Calculations on hexagonal DyGdH6 (P-6m2, #187) (1 + 1 superlattice) with OFR2 yield a net magnetic moment μ of 1.47 μB per atom.
Calculations on triclinic Ti2Hf2Te3Se3 (P-1, #2) (2 + 2 superlattice) with TASK yield a net magnetic moment μ of 0.20 μB per atom.
With HSE12s, we obtain for monoclinic GdCsSeS (P2/c, #13) (2 + 2 superlattice) a net magnetic moment μ of 1.75 μB per atom.
Calculations on orthorhombic AuPd2Ni2 (Pmmm, #47) (1 + 1 superlattice) with PBEsol yield a net magnetic moment μ of 0.38 μB per atom.